TiSi2 in Cmcm, Ti-rich by 0.2 at.% / r2SCAN + dilute-defect thermodynamics (remark: this method missed its lab check on diffusion in compounds) / effective activation energy at 300 °C of diffusion by the Si vacancy, formation plus migration (along b) 1.83 eV / effective activation energy at 300 °C of diffusion by the Si interstitial, formation plus migration (along b) 6.54 eV
Pt2Si in I4/mmm, Si-rich by 0.2 at.% / r2SCAN + dilute-defect thermodynamics (remark: this method missed its lab check on diffusion in compounds; a lower path may exist) / effective activation energy at 300 °C of diffusion by the Si vacancy, formation plus migration (along c) 6.93 eV / effective activation energy at 300 °C of diffusion by the Pt antisite-vacancy pair, formation plus migration (along c) 11.42 eV / effective activation energy at 300 °C of diffusion by the Si antisite-vacancy pair, formation plus migration (along c) 1.10 eV / effective activation energy at 300 °C of diffusion by the divacancy, formation plus migration (along c) 4.62 eV / effective activation energy at 300 °C of diffusion by the Si interstitial, formation plus migration (along c) 2.79 eV
RhSi in Pnma, Rh-rich by 0.2 at.% / r2SCAN + dilute-defect thermodynamics (remark: this method missed its lab check on diffusion in compounds) / effective activation energy at 300 °C of diffusion by the Si vacancy, formation plus migration (along a) 2.22 eV
PdSi in Pnma, Pd-rich by 0.2 at.% / r2SCAN + dilute-defect thermodynamics (remark: this method missed its lab check on diffusion in compounds) / effective activation energy at 300 °C of diffusion by the Si vacancy, formation plus migration (along a) 1.11 eV / effective activation energy at 300 °C of diffusion by the Pd interstitial, formation plus migration (along a) 2.82 eV
LuSi in Cmcm, Si-rich by 0.2 at.% / RPBE + dilute-defect thermodynamics (remark: the same calculation in r2SCAN missed its lab check on diffusion in compounds; a lower path may exist) / effective activation energy at 300 °C of diffusion by the Si vacancy, formation plus migration (along a) 6.89 eV / effective activation energy at 300 °C of diffusion by the Si antisite-vacancy pair, formation plus migration (along a) 1.97 eV / effective activation energy at 300 °C of diffusion by the divacancy, formation plus migration (along a) 4.75 eV
NiSi in Pnma, Ni-rich by 0.2 at.% / RPBE + dilute-defect thermodynamics (remark: the same calculation in r2SCAN missed its lab check on diffusion in compounds) / effective activation energy at 300 °C of diffusion by the Si vacancy, formation plus migration (along c) 1.90 eV / effective activation energy at 300 °C of diffusion by the Ni interstitial, formation plus migration (along c) 2.26 eV / effective activation energy at 300 °C of diffusion by the Si interstitial, formation plus migration (along c) 4.41 eV